Calculated properties

zinc hydride (ZnH₂) (Cmce) by rev-vdW-DF2 => computed electronic band gap 1.86 eV
Sr₃La₂O₆ (C2/m) by hybrid DFT (HSE06) => computed electronic band gap 5.24 eV
PtAl₂Te₄ (I4/m) by HSE06+D3 => computed electronic band gap 2.08 eV
Ba2Hg(BO3)2 (Pnnm) by r2SCAN0 => computed electronic band gap 5.24 eV
Ti₃O₃N₂ (Cmcm) by hybrid DFT (HSE06) => computed electronic band gap 2.73 eV
Fe₃Cu (Fm3̄m) by revTPSS => computed electronic band gap 0.00 eV
Zr₂TiGeO₈ (I4̄) by hybrid DFT (HSE06) => computed electronic band gap 4.92 eV
Cs₂RbKHf₂Mo₂N₈ (P2₁) by hybrid DFT (HSE06) => computed electronic band gap 2.84 eV
Cs4Fe3AuAl3H18 (P-1) by DD-r2SCANH with spin-orbit coupling => computed electronic band gap 4.22 eV
Nb₃V₃O₈ (P2₁/m) by r2SCANh => computed electronic band gap 1.43 eV
Rb₃TlO₃ (C2/m) by hybrid DFT (HSE06) => computed electronic band gap 2.73 eV
DyWN₃ (Pna2₁) by hybrid DFT (HSE06) (remark: 4f levels left out) => computed electronic band gap 2.12 eV
Cu₃TiTe₃I (R3m) by hybrid DFT (HSE06) => computed electronic band gap 1.49 eV
BiGeTe₃ (R3̄) by hybrid DFT (HSE06) => computed electronic band gap 0.83 eV
W₂TeSeS₂ (Amm2) by DD-r2SCANH with spin-orbit coupling => computed electronic band gap 1.23 eV
SnGe2O6 (C2/c) by hybrid DFT (HSE06) => computed electronic band gap 4.22 eV